Calculated properties

formula, system, functional, remark, distance of the leaving As from the As under attack [Å], separation between the As under attack and the incoming molecule's O [Å], distance between the attacking molecule's oxygen and the transferring hydrogen [Å], r(leaving As···transferred H) [Å]
vitreous As2Se3, "reaction As-As + H2O → As-OH + H-As of one molecule with one As-As bond, at one 2.57 Å bond picked as typical, with the attacked As bonded to 2 Se and 1 As, and the leaving As to 2 Se and 1 As at angles of 96° and 97° to the bond, with the molecule beside it, before it reacts", r2SCAN+rVV10, a learned potential made the glass, 2.54, 5.01, 0.98, 3.31